crystal & symmetry & method & remark & E_form [eV/atom] \\
\hline
Mn2Nb2Cr3Ru & Pmmm, no. 47 & GGA-PBEsol & doubtful & 0.06 \\